DFT results

We ran DFT (PBE) on PdNiGeSi (Pmn21) (-2% biaxial strain in the (001) plane) and found that its average DOS within approximately ±0.2 eV of the Fermi level is 0.286 states/eV per atom.